When the (11$\bar{2}$0) facet of InLa$_{2}$ in P$\bar{6}$m2 (InLa2-terminated, with InLa2 beneath) is calculated with r2SCAN, the E$_{surf}$ is 0.79 J/m². We ran r2SCAN+rVV10 on the (10-2) surface of NbS3-I in P-1 (ending in S over half a plane of S, S, S, half a plane of Nb, S, S, S, half a plane of S and S) and found that its E$_{surf}$ is 0.44 J/m².